Calculated properties

| crystal | symmetry | functional | density ρ [g/cm3] | atomisation energy per atom [eV/atom] | density of states at the Fermi level [per eV per atom] |
|---|---|---|---|---|---|
| monoclinic Ti10In9Ge10 | #4 | r²SCAN | 6.42 | 4.13 | 0.38 |